Simulation summary

A F-on-O substitution (F_O) (site 14 of 15) in Magnéli phase Ti8O15 (1/30 substitution) was studied in hybrid DFT (HSE06) (remark: doubtful: the cell isn't fully relaxed), where its substitution energy equals -0.53 eV.
An In-on-Ir substitution (In_Ir) in NbIr3 (Pm-3m) (1/24 substitution) was studied in DFT (r2SCAN), where its substitution energy equals 1.58 eV.